DFT results

formula & space group & case & functional & remark & result \\
\hline
transition state for the protolysis reaction RhCl3 + HN(CH3)2 → Rh(N(CH3)2)Cl2 + HCl in the gas phase & - & singlet path & ωB97X-D3(BJ) & - & imaginary frequency magnitude 182 cm⁻¹; Rh···C separation in the additional bonding contact between the reactants 2.28 Å; Rh–C Mayer BO (additional inter-reactant bond) 0.24; Rh···H separation in the additional bonding contact between the reactants 1.83 Å; Rh–H Mayer BO (additional inter-reactant bond) 0.28; Hirshfeld charge of the first reactant fragment -0.19 e \\
a shorted capacitor of polar (Pca21) Hf0.5Zr0.5O2 (111) between Ir(111) electrodes & - & 6 cation planes thick, ordered alloy, fcc Ir strained to fit the film, abrupt single-domain model, polarization counted from cubic fluorite, polarized from bottom to top, with one O vacancy just above cation plane 1 from the bottom (by its place in the cubic fluorite), on a site that is threefold in the bulk, one per 45 Å², neutral cell & r2SCAN+rVV10 & not checked against measurements & vacancy–Zr NN distance in the optimized structure 2.17 Å; vacancy–O NN distance in the optimized structure 1.87 Å; vacancy–Ir NN distance in the optimized structure 2.43 Å; vacancy–Hf NN distance in the optimized structure 2.22 Å \\
a free-standing (110) film of 6 cation layers cut from rutile (P42/mnm) GeO2 & - & 2×1 cell, bare & r2SCAN+rVV10 & not checked against measurements & surface stress along the 5.75 Å cell edge (tensile positive) 4.39 N/m; surface stress perpendicular to the 5.75 Å cell edge (tensile positive) -1.63 N/m; shear surface stress along the 5.75 Å cell edge (absolute value) 0.00 N/m \\
a-SiO$_{2}$ with 4.1 OH/nm² & - & etch step (*O)Si(OH)3 + H2O(g) → *OH + Si(OH)4(g) (H2O breaking the last Si-O back bond, with a neighbouring group of the surface as the proton's relay; once the site has reacted with 1 H2O), initial d(Si–O) = 1.61, 1.62, 1.63, 1.64 Å at one Si site, 1.45 nm² supercell & HSE06-D3(BJ)//r2SCAN+rVV10 & r2SCAN+rVV10 missed its lab check on barriers; a higher saddle may lie on the way; one patch of a glass that a learned potential made; one site of one small amorphous model; the surface is metastable, as it has a lower form & energy barrier from the adsorbed state 1.45 eV; effective activation energy E$_{a}$,eff (largest uphill climb from any state to a later one, desorption included) 1.59 eV \\
Sc atom dissolved interstitially in amorphous La$_{2}$O$_{3}$ & - & Fermi level in the centre of the gap & r2SCAN+rVV10 on r2SCAN geometries & not checked against measurements; a learned potential made the glass & energetically favored charge state 3 e \\
3-atom Rh cluster on the bare InP(110) surface & - & energetically lowest form found, including reactive binding to the surface & r2SCAN+rVV10 & an atom lies within the surface; it reacts with the surface, and a lower structure may well be missing & net Hirshfeld spin moment of the cluster 0.4 μB \\
ferroelectric Pca2_1 Hf$_{0.5}$Zr$_{0.5}$O$_{2}$(001) film sandwiched between Ti-terminated TiN(111) electrodes under short-circuit conditions & - & 8 cation planes thick, ordered alloy, rock-salt TiN strained to fit the film, abrupt single-domain model, polarization counted from cubic fluorite, with 1/2 O removed and 1/2 N added for each outermost cation at its top interface, polarized away from the top interface & RPBE on r2SCAN+rVV10 geometries & not checked against measurements; the film became distorted at an interface & normal component of the electric field within the film (negative if directed against the polarisation) -3.8 MV/cm \\
reaction Rh(CH2CHCH2)* → Rh* + CH2CHCH2* on Si-terminated MnP-type RhSi(011) (axes b < a < c) precovered with 15.2 Si per nm² & - & A = 1.58 nm² & rev-vdW-DF2 & this method missed its lab check on clean surfaces' barriers; the saddle has no imaginary mode on a rigid slab; the surface itself rearranges; the clean surface's value is doubtful & ΔE$_{TS}$ relative to the clean surface (gas-phase reference for both) -1.19 eV \\
α-Al$_{2}$O$_{3}$ & - & complex of a La atom occupying an Al lattice site and a Zn atom occupying an Al lattice site, charge -1, atom: Al with 6 O at 1.84 to 1.98 Å, 2.8 Å from the defect & r2SCAN & - & ground-state partial charge on aluminum from Bader analysis 2.52 e; Bader charge difference Δq of Al (defective minus pristine crystal) 0.00 e \\
VN & P-6m2 & dissolved Rh, rich limits set by the pure elements or spontaneous vacancies, ignoring other compounds & r2SCAN & this method missed its lab check; may not be converged with the cell's size; this route is in doubt & equilibrium activation energy for diffusion by the N vacancy mechanism, relative to its most stable site (V-rich limit) 5.58 eV; activation energy for N-vacancy-mediated diffusion at equilibrium under N-rich conditions, referenced to the most stable site 13.71 eV \\
vertical heterostructure of one PtSe$_{2}$ monolayer on one polar α-In$_{2}$Se$_{3}$-type In$_{2}$Te$_{3}$ monolayer & - & 2×2/√3×√3 interface, twist θ = 30°, polar sheet strained to commensurability, its P away from PtSe$_{2}$, contact on its CN = 6 side & optB86b-vdW & not checked against measurements & E$_{CBM}$(PtSe$_{2}$) − E$_{CBM}$(polar layer) 0.557 eV; E$_{CB}$ of PtSe$_{2}$ on the vacuum scale (zero in the vacuum beneath the polar layer) -3.547 eV \\
AlIr & No. 221 & Sc diffusion by exchange with a vacancy, replacing aluminum, with an aluminum-site vacancy as its partner & r2SCAN & this method missed its lab check; the ideal crystal is unstable in this method & E$_{a}$ for diffusion at constant c$_{v}$ 3.23 eV \\
the third transition state in the aqueous cleavage of the Si-Sb bond of Si(OH)3-SbH2 (a cluster model of antimony-doped silicon) by water & - & 3 further explicit waters, in pure water, associative path; at this point: H transfer & ωB97M-V/SMD//B3LYP-D4 & - & partial charge on the central Si from IAO population analysis 1.97 e; IAO charge on the leaving Sb -0.19 e \\
AlOs & No. 221 & free-standing (100) nanofilm (thickness 1.05 nm), thickness 7 atomic layers, two Al-terminated surfaces, T = 300 K, I ∥ [011] & PBEsol on rescaled r2SCAN geometries & not checked against measurements & conductance per unit width in the ballistic limit 12.3 G₀/nm; ballistic conductance normalised to cross-sectional area 0.910 ×10¹⁵ S/m²; ballistic conductance per area normalized to the bulk value 0.664; (σ/τ)/(σ/τ)_bulk at equal constant τ 0.540 \\
single WSe$_{2}$ sheet & - & one impact of a neutral 35 eV Ar atom, θ$_{i}$ = 0°, aim point 0.1 Å off the centre of the largest gap between the top atoms, impact parameters 1.81 Å and 1.94 Å to two Se atoms at the top, T = 0 K, at the instant of maximum force on the projectile & r2SCAN & not checked against measurements; one trajectory, not a mean & potential energy V (zero for the slab at rest with the projectile far away) 12.72 eV \\
diamond cubic Si & - & complex of N on a lattice site and S on a lattice site, charge 0, spin 1/2, about C3v symmetry, nucleus: N with 3 Si at 1.83 Å, part of the defect, 4.48 Å from the atom with the most spin & PBEsol on HSE06 geometries & the cell is far too small for this state; sensitive to the k-mesh & ¹⁴N isotropic hyperfine coupling constant 20.4 MHz; dipolar hyperfine coupling T of ¹⁴N (A∥ = A$_{iso}$ + 2T) 0.48 MHz; ¹⁴N quadrupole coupling constant e²qQ/h -3.01 MHz; Voronoi spin population of the atom 0.018 electrons \\
step HCOOH* → HCOO* + H* on hfac-precovered Rh(211) (1.7 hfac/nm²) & - & 1.78 nm² cell, hfac: hexafluoroacetylacetonate & RPBE//rev-vdW-DF2 & the layer has a lower arrangement that the search missed; the search may have missed a lower arrangement of the layer & activation energy (E$_{a}$) relative to the adsorbed reactant state 0.72 eV; E$_{a}$,rev (from separately adsorbed products) 1.49 eV \\
CH$_{3}$CH$_{2}$OH* on PhEt-covered Mo(110) (1.7 PhEt nm⁻²) & - & 1.75 nm² cell, PhEt: ethylbenzene & RPBE//rev-vdW-DF2 & the same calculation in rev-vdW-DF2 missed its lab check on clean surfaces; the search may have missed a lower arrangement of the layer; the clean surface's cell may differ in width & adsorption energy relative to that on the clean surface (positive = destabilized) 0.29 eV \\
Al(CH3)3 adsorbed on Al-terminated Al3Ti(110) precovered with 3.6 CH3CH(CH3)O per nm² & - & 1.4 nm² cell & rev-vdW-DF2 & this method missed its lab check on clean surfaces; an adsorbed state may be short-lived; it binds differently on the clean surface & adsorption energy relative to that on the clean surface (positive = destabilized) 0.55 eV \\
a-In–Ga–Zn–O with cation ratio In:Ga:Zn = 2:1:3 & - & hydroxyl's O at interstitial H (charge +1) & HSE06 ΔSCF on r2SCAN geometries & a learned potential made the glass; without the cell's charged background, about 0.2 eV higher per unit of positive charge; some sites include a lasting rearrangement of the glass & O 1s core-level binding energy shift relative to the O average in the defect-free film, averaged over the 5 sites bonded to 1 In and 2 Zn 1.27 eV; site-averaged O 1s CLS in 3-fold zinc coordination (5 sites, site BE minus mean O BE in the defect-free film) 1.64 eV \\
amorphous Ga-Zn oxide (Ga:Zn = 1:2) & - & Zn atom (bonded to 4 O; 2.37 Å from the defect) at interstitial H (charge -1; as a hydroxyl; nearest metals Zn at 2.3 Å, Zn at 2.4 Å, Zn at 2.6 Å, Zn at 2.7 Å and Ga at 3.0 Å) & HSE06 on r2SCAN geometries & such values missed their lab check; a learned potential made the glass; metals trap two of the electrons, and in HSE06 such forms are almost never as stable as charge +1; includes a lasting rearrangement of the glass & C_Q(⁶⁷Zn) 16.5 MHz \\
monoclinic Ga$_{2}$O$_{3}$ & - & complex of a N atom occupying an O lattice site and H in an interstitial position, 3-coordinate O site, mean O–Ga bond length 1.91 Å, spin-only moments 1 μB (charge +3) and 0 μB (charge +2), charge +2 in a higher-lying local minimum & r2SCAN + one-dimensional multiphonon theory with HSE06 coupling & the pair isn't bound at some charges; other routes probably dominate; depends on where the coupling is taken; such values missed their lab check badly, and real capture can be far faster & direct multiphonon-emission cross section for conduction-band electron capture at 300 K, q = +3 7.7e-16 cm² \\
the aqueous cleavage of the In-As bond of In(OH)2(H2O)-AsH2 (a cluster model of InAs) by HF & - & 1 further explicit water, etchant at 1 mol/L, a path on which the metal first binds the new group & ωB97M-V/SMD//B3LYP-D4 & this method missed its lab check; the metal has fewer neighbors than in many solids, so may react far more easily than its film; the metal may hold too few waters; ωB97M-V's barriers on metals are below measured ones & gas-phase electronic contribution to the activation free energy at 25 °C 199.7 kJ mol⁻¹; continuum solvation contribution to ΔG‡ at 25 °C -78.2 kJ mol⁻¹; ΔZPVE term in ΔG‡ (25 °C) -18.9 kJ mol⁻¹; thermal enthalpy contribution to ΔG‡ at 25 °C -0.8 kJ mol⁻¹; entropic contribution (−TΔS‡) to the Gibbs free energy of activation at 25 °C 1.7 kJ mol⁻¹ \\
P42/nmc tetragonal HfO$_{2}$, La on 6.25% of cation sites, compensating O vacancies on 1.56% of O sites & - & +3% biaxial strain relative to the polar phase's (111) plane, lowest-energy orientation for this phase, one Hf$_{30}$La$_{2}$O$_{63}$ SQS cell & r2SCAN+rVV10 & not checked against measurements; the tetragonal cell is distorted, and is tetragonal only on average & calculated bandgap (counting any defect levels) 4.76 eV \\